With r²SCAN, we obtain for chalcopyrite cadmium silicon diarsenide a mean atomic volume of 24.0 Å^3/atom. Calculations on orthorhombic Ta4CoNi in Cmme with PET-OMat-S (machine-learned potential) yield a mean atomic volume of 15.6 Å^3/atom. Calculations on orthorhombic Ni6Al5Ga in Cmmm with r2SCAN+rVV10 yield a mean atomic volume of 11.7 Å^3/atom. Calculations on tetragonal Pr2Zr2O5S2 in I4/mmm (10 GPa) with PET-OMat-S+D3(BJ) (machine-learned potential) yield a mean atomic volume of 16.4 Å^3/atom.